DFT results

LDA predicts that a neutral Bi-on-Ru antisite (BiRu) in bismuth ruthenate (#141) (44-atom supercell, referenced to the pure elements) (remark: doubtful) has an energy of formation of 1.2 eV.
r²SCAN gives a neutral Al vacancy defect (VAl) in ordered Nb3Al0.5Ga0.5 (#200) (32-atom supercell, referenced to the pure elements) an energy of formation of 4.1 eV.
LDA gives a neutral As-on-Sb antisite (AsSb) (site 2 of 2) in Al3As2Sb (#156) (36-atom supercell, referenced to the pure elements) (remark: doubtful: it includes the strain energy of another functional's geometry) an energy of formation of -0.5 eV.
PBE predicts that a neutral Ge-on-Zr antisite (GeZr) (8-fold site) in Zr3GeO8 (#121) (24-atom supercell, referenced to the pure elements) (remark: doubtful: it includes the strain energy of another functional's geometry) has an energy of formation of 8.2 eV.
PET-OMat-S (machine-learned potential) gives a neutral In-on-Al antisite (InAl) in CuPt-type In0.5Al0.5P (28-atom supercell, referenced to the pure elements) an energy of formation of 0.7 eV.
LDA predicts that neutral Cu in an interstitial position (Cu_i) in ordered AlP0.75As0.25 (#38) (32-atom supercell, referenced to the pure elements) (remark: doubtful: it includes the strain energy of another functional's geometry) has an energy of formation of 1.7 eV.
PET-OMat-S (machine-learned potential) gives a neutral Al vacancy defect (VAl) (site 1 of 2) in Al2GaBAs4 (#8) (32-atom supercell, referenced to the pure elements) an energy of formation of 2.6 eV.
PBE+D3(BJ) predicts that a neutral Ga vacancy (site 1 of 4) in Ga4Te3S (P3m1) (under -2% of biaxial strain in the (0001) plane, 32-atom cell, from the pure elements) has an energy of formation of 1.7 eV.
PBEsol gives the neutral B self-interstitial (B_i) in GaAl2BNP3 (#38) (32-atom supercell, referenced to the pure elements) an energy of formation of 2.3 eV.
PBEsol gives a neutral Hf-on-Ta antisite (HfTa) in TaHfCN (#160) (28-atom supercell, referenced to the pure elements) an energy of formation of -1.2 eV.
PBEsol gives a neutral Cs-on-Rb antisite (CsRb) in ordered Cs0.25Rb0.75H (#221) (32-atom supercell, referenced to the pure elements) an energy of formation of 0.0 eV.